DFT results

Q: What does sX-LDA give for the ordered SrAuP0.5As0.5 (11-20) surface (P-6m2) (11.0 Å film)?
A: The ionization potential is 4.07 eV.

Q: What does HSE12s give for the AgCd2AlO4 (1 0 0) surface (I-42m) (10.1 Å film) (remark: doubtful: this k-mesh is coarse for a metal)?
A: The ionization potential is 7.66 eV.

Q: What does DFT (PBEsol) give for the Cs2BaI4 (0 1 0) surface (C2/m) (10.1 Å film)?
A: The ionization potential is 5.54 eV.

Q: What does DFT (PBEsol) give for calcium-site antimony in a sheet of CaFAt (1 in 8) (remark: doubtful)?
A: The ionization potential is 4.48 eV.

Q: What does DFT (PBEsol) give for the SrAu2SnS4 (0 1 0) surface (I222) (11.4 Å film)?
A: The ionization potential is 5.35 eV.

Q: What does rVV10 give for a sheet of HPbOI (C2/m) (2 layers)?
A: The ionization potential is 5.87 eV.

Task: estimate the HISS result for the Ag2SeO4 (0 0 1) surface (Fddd) (12.5 Å film).
Answer: ionization potential 8.08 eV

Task: estimate the HISS result for the BeCN2 (1 0 0) surface (I-4m2) (5.9 Å film).
Answer: ionization potential 7.32 eV

Task: estimate the DFT-LDA result for the Ba4SbTe2Br (1 0 0) surface (I4/mmm) (6.9 Å film).
Answer: ionization potential 3.64 eV

Q: What does HSE06 hybrid DFT give for the YTaN2O (0 1 0) surface (Pmc2_1) (10.9 Å film)?
A: The ionization potential is 5.56 eV.

Task: estimate the r²SCAN+rVV10 result for the Cd2ZnSe3 (11-20) surface (P3m1) (8.4 Å film).
Answer: ionization potential 6.01 eV

Task: estimate the DFT-LDA result for a sheet of TiSnPtS6 (R3) (3 layers) (remark: doubtful: the cells may differ in a second way, such as a distortion that only some of them made, so their differences needn't come from the stated change).
Answer: ionization potential 6.62 eV

Q: What does DFT (PBEsol) give for the RbHS (0 1 0) surface (P2_1/m) (10.1 Å film)?
A: The ionization potential is 4.70 eV.

Q: What does HISS+SOC give for a sheet of BiNO4 (Aem2) (1 layer)?
A: The ionization potential is 9.90 eV.

Task: estimate the DFT-LDA result for the (100) surface of KLiS (P4/nmm) (4.3 Å film).
Answer: ionization potential 3.07 eV

Q: What does r2SCAN meta-GGA give for the Zr3Al2O (0 0 1) surface (P4_132) (5.5 Å film)?
A: The ionization potential is 3.40 eV.